niobium sulfide Nb3S4 [P63/m], r2SCAN structure by r2SCAN + Boltzmann transport with a constant mean free path (remark: this method missed its lab check; the mean Hall coefficient's sign depends on the scattering that is assumed; so anisotropic that a polycrystal's value can lie far from the mean) → ordinary Hall effect (OHE) coefficient in a weak a-axis magnetic field at 295 K (negative for electrons) 1.91 ×10⁻¹⁰ m³/C, ordinary Hall coefficient R0 in the low-field limit (T = 295 K, H ∥ c, negative for electrons) 20.1 ×10⁻¹⁰ m³/C, ordinary Hall effect (OHE) coefficient averaged over orientations at 295 K (weak field, negative for electrons) 7.99 ×10⁻¹⁰ m³/C
*SiCl2OCH(CH2N(CH3)2)(CH3) dissociation to *dmap + *SiCl2 on the Si termination of NiSi2(111), dmap: 1-dimethylamino-2-propoxide by rev-vdW-DF2 (remark: this method missed its lab check) → forward activation barrier from the adsorbed reactant 0.60 eV
ZrO2(-111) (monoclinic, hydroxylated, bridging OH at 4.5 nm⁻²), surface Zr atom (bonded to 6 O; 1.4 Å below the adsorbate-free surface's top heavy atom) beside the adsorbed product of the step OH* + MeSO3H → O3SMe* + H2O, coverage 0.75 per nm² by r2SCAN ΔSCF on r2SCAN+rVV10 geometries (remark: its lab check passed, but had no case like this; the product may have lower forms; less sure for a transition metal in a compound) → EB(Zr 3d5/2) − EB(substrate Zr 3d5/2) 0.38 eV, ΔBE_initial(Zr 3d5/2) vs. substrate peak 0.28 eV, Zr 3d5/2 XPS shift due to final-state effects, measured from the substrate's own peak 0.10 eV
gas-phase dissociative electron attachment e⁻ + n-C5H12 → CH3CH2CH2CH2CH2⁻ + H, parent molecule: pentane by PBE0-D3(BJ)//ωB97X-D3(BJ) (remark: not checked against measurements) → thermochemical threshold at 0 K 4.32 eV
a free-standing (111) film of 8 cation layers cut from monoclinic (P21/c) Hf0.5Zr0.5O2, Hf and Zr in alternate planes, with 4 H2O taken up on each face per 49 Å² cell by r2SCAN+rVV10 (remark: not checked against measurements; sensitive to the arrangement of H) → distance between cation planes 7 and 8, counting from the side with the higher vacuum potential 2.832 Å
Ni-Zr-Sn compound Ni2ZrSn [Fm-3m], r2SCAN structure by HSE06 + Boltzmann transport with a constant mean free path (remark: the same calculation in r2SCAN missed its lab check) → ordinary low-field Hall coefficient RH at 295 K (negative for electrons) 3.86 ×10⁻¹⁰ m³/C
Ca/Zr co-doped zinc-blende Al0.75Sc0.25N (2.08% Ca and 2.08% Zr, as fractions of cation sites), stress-free, one quasi-random Al34Sc12ZrCaN48 cell by r2SCAN+rVV10 (remark: not checked against measurements) → a 4.521 Å
the reaction cyclo[CCH(O)CHCHCH]* + O* → cyclo[CCCH(O)CHCH]* + OH* on Ru(10-15) by rev-vdW-DF2 (remark: not checked against measurements) → reaction energy with each species adsorbed separately 0.25 eV
gaseous NMe2, name: dimethylaminyl radical by CCSD(T)//ωB97X-D3(BJ) (remark: not checked against measurements) → vertical IP 9.65 eV, electron affinity (vertical) 0.32 eV, anion VDE 0.58 eV
scission of surface-bound CC(CF3)O into surface-bound CF3CO and a carbon adatom on Ir(111) by harmonic transition-state theory on rev-vdW-DF2 (remark: this method missed its lab check on barriers) → log10 k_fwd (s⁻¹) at 200 °C 6.4, log10 k_fwd (s⁻¹) at 300 °C 7.6, log10 k_fwd (s⁻¹) at 400 °C 8.4, log₁₀(k_−1/s⁻¹), reverse step, per site with θ = 1 for each reacting adsorbate, T = 300 °C 6.3
polar orthorhombic (Pca21) HfO2 with Ce on 12.5% of the cation sites, stress-free, one quasi-random Hf28Ce4O64 cell, uniform polarization reversal through the tetragonal structure by HSE06 on r2SCAN+rVV10 geometries (remark: not checked against measurements) → ferroelectric switching barrier 56.5 meV per formula unit
adsorbate-free W(110), surface W atom (bonded to H and 10 W; level with the adsorbate-free surface's top heavy atom) beside intact adsorbed acetone, coverage 0.88 per nm² by r2SCAN+rVV10 → W-H bond distance 2.19 Å, W-W bond length (min) 2.68 Å, longest W–W bond length 3.18 Å